Calculated properties

formula & symmetry & method & average volume per atom [A^3/atom] \\
\hline
hexagonal AgCdN & P-6m2 & LDA & 17.3 \\